First-principles data

According to DFT (LDA), MnVAlB2 (C2/m) (remark: doubtful: it includes the strain energy of another functional's geometry) has an energy of mixing from Mn2AlB2 and V2AlB2 in the Cmmm structure of -30.02 meV/atom.